First-principles data

Q: What does HSE give for a complex of aluminum incorporated on the zirconium sublattice and fluorine incorporated on the oxygen sublattice (Al_Zr–F_O) in HZO (space group Pc, monoclinic) (polar orthorhombic phase, Hf and Zr in alternate (001) planes, charge -1, spin 1/2, on the O site with 1 Hf and 2 Zr at a mean 2.11 Å, about C1 symmetry, nucleus: Zr with 6 O at 2.08 to 2.44 Å and 1 F at 2.47 Å, with the most spin) (remark: hardly checked against measurements for such a metal; much of the isotropic part may be the PAW potential's error; the isotropic part is numerically unsure by about 3 MHz; the orbital term is left out, and may be large; the isotropic part lacks core polarization)?
A: The ⁹¹Zr Fermi contact term A_iso is 61.2 MHz.

Q: What does PBEsol on HSE06 geometries give for F on O's site next to interstitial F in monoclinic ZrO2 (space group P21/c) (charge -1, spin 1/2, on the O site with 3 Zr at a mean 2.09 Å, about C1 symmetry, nucleus: Zr with 7 O at 2.07 to 2.32 Å, 3.37 Å from the atom with the most spin) (remark: hardly checked against measurements for such a metal; much of the isotropic part may be the PAW potential's error; the isotropic part is numerically unsure by about 3 MHz; the orbital term is left out, and may be large; the isotropic part lacks core polarization)?
A: The ⁹¹Zr Fermi contact term A_iso is 16.3 MHz.